Q: What does r²SCAN give for Ga4Au4Sr [I422]?
A: The heat of formation is -0.4 eV/atom.

Task: estimate the GGA-PBE result for Zr2Al4C5 [R-3m].
Answer: magnetic moment 0.0 Bohr magnetons per atom

Task: estimate the GGA-PBE result for CuMnP [Pnma].
Answer: V/N 13 Å^3/atom

Q: What does r²SCAN give for Ag4KF4 [Cmmm] (treated as non-magnetic)?
A: The heat of formation is -1.4 eV/atom.

Q: What does GGA-PBE give for Pt5Sc3 [P4/mmm]?
A: The volumetric mass density is 13.67 g/cm^3, the decomposition energy ΔEd (compound minus competing phases) is 57 meV atom⁻¹, the cohesive energy Ec is 6.09 eV/atom and the N(EF) is 0.34 per eV per atom.

Task: estimate the PBE+U result for FeCoF6 [P2_1/c].
Answer: V/N 14 Å^3/atom

Q: What does r²SCAN give for hexagonal Yb2O3?
A: The magnetic moment is 0.0 Bohr magnetons per atom.

Q: What does GGA-PBE give for ZrTiCo2 [Fm-3m]?
A: The volumetric mass density is 7.18 g/cm^3, the decomposition energy ΔEd (compound minus competing phases) is 50 meV atom⁻¹, the cohesive energy Ec is 5.70 eV/atom and the N(EF) is 0.82 per eV per atom.

Task: estimate the r2SCAN+rVV10 result for Ba3Ca3TlBi2 [P-62m].
Answer: maximum magnetic moment on an individual atom 0.07 μB, magnetic polarization J 0.03 T, unsigned degree of spin polarisation at EF 94 % and energy of the lowest non-ferromagnetic order relative to the ferromagnetic state 17 meV per magnetic atom

Task: estimate the HSE06 result for NbAgK2S4 [I-4].
Answer: calculated energy gap 1.8 eV

Task: estimate the HSE06 result for Ba2OICl [C2/m].
Answer: calculated lowest direct bandgap 4.62 eV

Q: What does HSE06 give for Mn3Ni2O8 [C2/m]?
A: The V/N is 10 Å^3/atom.